DFT results

CuCo2Cl6 (C2/c) by r2SCAN+U+rVV10 => distance to the next valence band of its spin 0.01 eV
rubidium hexachlorotechnetate(IV) (Fm-3m) by r2SCAN+rVV10 => distance to the next valence band of its spin 0.14 eV
Rb2GdInO4 (P-3m1) by r2SCAN => distance to the next valence band of its spin 0.01 eV
K2ReI2Br4 (C2/m) by r2SCAN+rVV10 => distance to the next valence band of its spin 0.03 eV